We ran PBE0-D3(BJ)//ωB97X-D3(BJ) on the gas-phase ion-pair formation e⁻ + SeHPh → SePh⁺ + H⁻ + e⁻ (remark: not checked against measurements) and found that its 0 K thermochemical threshold energy is 10.51 eV.
When the gas-phase EI fragmentation pathway RuCl₃ + e⁻ → RuCl₂ + Cl⁺ + 2e⁻ is calculated with CCSD(T)//ωB97X-D3(BJ) (remark: not checked against measurements), the 0 K thermochemical threshold energy is 15.24 eV.
We ran PBE0-D3(BJ)//ωB97X-D3(BJ) on gas-phase negative ion formation via e⁻ + Ti(SiCl<sub>3</sub>)Cl<sub>3</sub> → Ti(SiCl<sub>3</sub>)Cl<sub>2</sub> + Cl⁻ (remark: not checked against measurements) and found that its 0 K thermochemical threshold energy is 0.17 eV.
When the gas-phase dissociative electron attachment e⁻ + AlMe2(NEtMe) → AlMe2 + NEtMe⁻ is calculated with B2GP-PLYP-D3(BJ)//ωB97X-D3(BJ) (remark: not checked against measurements), the 0 K thermochemical threshold energy is 3.47 eV.
We ran B2GP-PLYP-D3(BJ)//ωB97X-D3(BJ) on the gas-phase ion-pair formation e⁻ + GaHEt → GaEt⁺ + H⁻ + e⁻ (remark: not checked against measurements) and found that its 0 K thermochemical threshold energy is 8.42 eV.
When the gas-phase dissociative ionization e⁻ + AlCl3(SMe2) → AlCl2(SMe2) + Cl⁺ + 2 e⁻ is calculated with B2GP-PLYP-D3(BJ)//ωB97X-D3(BJ) (remark: not checked against measurements), the 0 K thermochemical threshold energy is 18.12 eV.
We ran r²SCAN-D4//ωB97X-D3(BJ) on Br⁻ formation from gaseous SnFBr<sub>3</sub> by electron-induced ion-pair dissociation, leaving SnFBr<sub>2</sub>⁺ (remark: not checked against measurements) and found that its 0 K thermochemical threshold energy is 8.39 eV.
We ran PBE0-D3(BJ)//ωB97X-D3(BJ) on the gas-phase electron-impact dissociative ionization e + GaI<sub>3</sub> → GaI<sub>2</sub>⁺ + I + 2e (remark: not checked against measurements) and found that its 0 K thermochemical threshold energy is 10.20 eV.
We ran ωB97M-V//ωB97X-D3(BJ) on the gas-phase ion-pair formation e⁻ + TaCl3(NEtMe) → TaCl2(NEtMe)⁺ + Cl⁻ + e⁻ (remark: not checked against measurements) and found that its 0 K thermochemical threshold energy is 7.54 eV.
When gas-phase negative ion formation via e⁻ + ScBr<sub>2</sub>(NH<sub>2</sub>) → ScBr(NH<sub>2</sub>) + Br⁻ is calculated with PBE0-D3(BJ)//ωB97X-D3(BJ) (remark: not checked against measurements), the 0 K thermochemical threshold energy is 1.41 eV.
We ran ωB97M-V//ωB97X-D3(BJ) on the gas-phase ion-pair formation e⁻ + SnCl3(NH2) → SnCl2(NH2)⁺ + Cl⁻ + e⁻ (remark: not checked against measurements) and found that its 0 K thermochemical threshold energy is 8.02 eV.
We ran ωB97M-V//ωB97X-D3(BJ) on W(CO)<sub>2</sub>(N<sub>2</sub>)⁻ formation from gaseous W(CO)<sub>3</sub>(N<sub>2</sub>) by electron-induced dipolar dissociation with loss of CO⁺ (remark: not checked against measurements) and found that its 0 K thermochemical threshold energy is 15.01 eV.
We ran CCSD(T)//ωB97X-D3(BJ) on the gas-phase electron-impact dissociative ionization e + CHClBr → CHCl⁺ + Br + 2e (remark: not checked against measurements) and found that its 0 K thermochemical threshold energy is 12.04 eV.
When the gas-phase dissociative ionization e⁻ + GeH2Br → GeHBr + H⁺ + 2 e⁻ is calculated with B2GP-PLYP-D3(BJ)//ωB97X-D3(BJ) (remark: not checked against measurements), the 0 K thermochemical threshold energy is 15.45 eV.
When the gas-phase dissociative ionization e⁻ + RuMe(CO)2 → RuMe(CO) + CO⁺ + 2 e⁻ is calculated with ωB97M-V//ωB97X-D3(BJ) (remark: not checked against measurements), the 0 K thermochemical threshold energy is 15.76 eV.
When ScCl(g) + e⁻ → Sc(g) + Cl⁻(g) is calculated with ωB97M-V//ωB97X-D3(BJ) (remark: not checked against measurements; a ground state's spin is unsure; spin-contaminated), the 0 K thermochemical threshold energy is 0.93 eV.